{"compound": "Sr6AgAu5", "space_group": "Cmmm", "method": "r2SCAN", "unscreened Drude plasma frequency ħω_p [eV]": 5.46, "minimum unscreened ħω_p over polarizations [eV]": 5.39, "energy of the lowest plasmon mode [eV]": 9.86, "plasmonic figure of merit −ε′/ε″ at 633 nm": 0.46, "fraction of incident sunlight absorbed by an opaque specimen [%]": 38, "visible light transmittance of a 10 nm film [%]": 55}
{"compound": "GaPt2Sr2", "space_group": "Immm", "method": "r2SCAN", "spectral width of the hyperbolic regime [eV]": 0.00, "average interband ε₂ between 800 and 2500 nm": 29}
{"compound": "AgCl6Na3", "space_group": "P21/c", "method": "r²SCAN+rVV10", "silver 4d occupation number per atom": 9.3, "mean energy of the filled silver 4d states measured from the valence band edge [eV]": -4.06, "chlorine 3p occupation number per atom": 5.6, "mean energy of the filled chlorine 3p states measured from the valence band edge [eV]": -1.62}
{"compound": "ClEr2H2I3", "space_group": "P3m1", "method": "r²SCAN+rVV10", "CBM effective mass [m_0]": 1.10}
{"compound": "LaLiO2", "space_group": "P21/c", "method": "r²SCAN shifted to the HSE06 gap", "static index of refraction (electronic only)": 1.97, "high-frequency dielectric constant": 3.90, "optical constant n at 589 nm": 2.01, "static electronic birefringence": 0.018, "optical anisotropy Δn (589 nm)": 0.019, "Abbe no.": 38}
{"compound": "AuPtSe2Y4", "space_group": "P2/m", "method": "r²SCAN+rVV10", "unscreened Drude plasma frequency ħω_p [eV]": 3.39, "minimum unscreened ħω_p over polarizations [eV]": 3.17, "energy of the lowest plasmon mode [eV]": 12.48, "fraction of incident sunlight absorbed by an opaque specimen [%]": 54, "visible light transmittance of a 10 nm film [%]": 55, "spectral width of the hyperbolic regime [eV]": 0.00}
{"compound": "Pd3Pt3Zr2", "space_group": "Pmmm", "method": "r2SCAN", "remark": "metallic, and in good metals electrons carry most of the heat", "ratio of bulk modulus to shear modulus": 2.17, "longitudinal sound velocity [km s⁻¹]": 4.96, "speed of sound (transverse waves) [km s⁻¹]": 2.65, "average speed of sound [km s⁻¹]": 2.96, "θ_Debye [K]": 349, "amorphous limit of the lattice thermal conductivity [W/m·K]": 0.90}
{"compound": "CuZnAl4", "space_group": "I41/amd", "method": "r2SCAN", "dNN(Cu–Al) [Å]": 2.49, "dNN(Zn–Al) [Å]": 2.55}